Calculated properties

## Ni2FeRuO6 (#146)
r²SCAN+U results
proportion of the spin-twist energy penalty cancelled by competing interactions: 5 %